MgSn2CdS4 [Cmmm], at 8 GPa
functional: PW91
density of states within about 0.2 eV of the Fermi level: 0.160 states/eV per atom